Computed values

- thermal ALD of TiSi2 on Si-terminated C54-TiSi2(111) from Ti(N(CH3)2)2Cl2, then Si2H6, doses: 10 Pa for 2 s then 100 Pa for 10 s, with 5 s purges: a mean-field microkinetic model on r²SCAN+rVV10//rev-vdW-DF2 (worse than guessing on published processes) (remark: this model missed its lab check; growth from the precursor alone may be false; the model has no sink for the precursor's carbon, so any that stays limits growth; some by-products' volatility is assumed; saturation is unsure, as dense layers rebuild the surface; no growth of TiSi2, with solid SiC favoured; that may be false, as this functional puts deposition too far uphill; the precursor alone deposits more if its residues can form a compound) net GPC (Si, 300 °C) 0.00 atoms/nm², net GPC (Ti, 300 °C) 0.00 atoms/nm², net GPC (Si, 400 °C) 0.0084 atoms/nm², net GPC (Ti, 400 °C) 0.00 atoms/nm²
- thermally activated (plasma-free) ALD of WSi2 on tetragonal WSi2(112) with Si termination, half-cycles in the order W(C6H6)2, SiH3Cl, doses: 10 Pa for 2 s then 100 Pa for 10 s, with 5 s purges: a mean-field microkinetic model on RPBE//rev-vdW-DF2 (worse than guessing on published processes) (remark: this model missed its lab check; the model has no sink for the precursor's carbon, so any that stays limits growth; some by-products' volatility is assumed; saturation is unsure, as dense layers rebuild the surface; no growth of WSi2, with solid SiC favoured; that may be false, as this functional puts deposition too far uphill; not yet steady) net GPC (Si, 400 °C) 0.012 atoms/nm², net GPC (W, 400 °C) 0.0062 atoms/nm²
- thermal atomic layer deposition of TaSi2 from TaF5, followed by SiH4 and then H2, on the Si-terminated TaSi2(10-12) surface, doses: 10 Pa for 2 s then 100 Pa for 10 s then 100 Pa for 10 s, with 5 s purges: a mean-field microkinetic model on r²SCAN+rVV10//rev-vdW-DF2 (worse than guessing on published processes) (remark: this model missed its lab check; some by-products' volatility is assumed; saturation is unsure, as dense layers rebuild the surface; no growth of TaSi2; that may be false, as this functional puts deposition too far uphill; not yet steady) net GPC (Si, 100 °C) 0.00 atoms/nm², net GPC (Ta, 100 °C) 0.00 atoms/nm²